## vacuum-separated Hf₀.₅Zr₀.₅O₂ (011) slab containing 10 cation planes and constructed from the non-centrosymmetric orthorhombic structure (space group Pca2_1), polar axis along c, alternating Hf and Zr planes, clean surfaces
r2SCAN+rVV10 results
remark: not checked against measurements
polymorph energy of the bulk from which the slab was cut, measured from the monoclinic (P21/c) bulk: 38.7 meV per cation

## vacuum-separated HfO₂ (001) slab containing 4 cation planes and constructed from the non-centrosymmetric orthorhombic structure (space group Pca2_1), polar axis [001], substitutions of 2 F for one O, 2 per side per 26 Å², surfaces named by the polarization before relaxation
HSE06 on r2SCAN+rVV10 geometries results
remark: not checked against measurements
polymorph energy of the bulk from which the slab was cut, measured from the monoclinic (P21/c) bulk: 72.4 meV per cation

## a free-standing (100) film of 8 cation layers cut from tetragonal (P42/nmc) ZrO2, indexed on a 3.6 × 3.6 × 5.2 Å cell, with 1 × (O added as a peroxide) on each face per 37 Å² cell
LDA on r2SCAN+rVV10 geometries results
remark: not checked against measurements
polymorph energy of the bulk from which the slab was cut, measured from the monoclinic (P21/c) bulk: 54.7 meV per cation